Simulation summary

GGA-PBEsol run on copper zinc tin sulphide (Cu2ZnSnS4) [I-4], Cl_S, 6.25% Cl finished: unit cell dimension a = 5.402 angstrom, length of lattice vector c = 10.85 angstrom, average distance from the dopant site to its 4 nearest neighbors = 2.578 angstrom, change in cell volume per atom = 1.470 %
AM05 run on Zr2CN(1 1 0) surface [P4/mmm], 9.3 Å film finished: vacuum work function = 2.80 eV
PBE+D3(BJ) run on ordered W0.5Mo0.5Te2 [Pmn2_1], sheet, 1 layer finished: energy of cleavage = 0.57 J m-2
r²SCAN run on SrZrIn6 [P4/mmm] finished: unit cell dimension a = 4.635 angstrom, length of lattice vector c = 9.289 angstrom
GGA-PBEsol run on low cristobalite (silicon(IV) oxide), V_Si[0], 24-atom cell finished: average outward movement of the atoms coordinating the defect site = -0.211 angstrom, maximum host-atom displacement Δr_max = 0.562 angstrom
GGA-PBE run on CuPt-ordered In0.5Ga0.5Sb(11-20) surface [R3m], 9.1 Å film finished: γ_surf = 0.36 J m-2
GGA-PBE run on zinc tungsten oxide (ZnWO4) [P2/c], (0 0 1) face, 10.0 Å film finished: calculated min. direct gap = 3.429 eV
GGA-PBEsol run on Y2ScInN4 [R-3m], Ca substituting for Sc, 1 in 4 finished: energy of substitution = 3.01 eV